Simulation summary

## KNa₂ThF₈ (I-4m2)
HSE06 results
computed band gap: 0.00 eV

## KMn₂Cr₃Te₈ (C2/m)
r²SCAN+rVV10 results
computed band gap: 0.00 eV

## ScTa₆C₃S₆ (C2/m)
r2SCAN results
computed band gap: 0.00 eV

## Ba₃AsN (Pnma)
HSE06 results
computed band gap: 1.07 eV

## CaLaIrGa (Amm2)
r2SCAN results
computed band gap: 0.00 eV

## LiCa₄F₁₀ (C2/m)
HSE06 results
computed band gap: 3.74 eV

## K₃PbCd₂F₉ (P-3m1)
HSE06 results
computed band gap: 4.69 eV

## Cm2Cl5 (C2/c)
r2SCAN results
computed band gap: 0.14 eV